At the vdW-DF2 level, SiH$_{2}$I$_{2}$ adsorption on the pristine TiN(111) slab with Ti termination (coverage 1.08 per nm², reacted: split into SiH (on Ti), H (on Ti) and 2 × I (on Ti), 1 Si-H and 2 I-Si bonds opened) shows a shortest bond from adsorbate I to surface Ti of 2.86 Å.